Ni diffusion along the Σ5(310)[001] STGB in fcc Rh by DFT (r2SCAN) (remark: this method missed its lab check) -> migration barrier of the Ni interstitial or interstitialcy (along [001]) 1.06 eV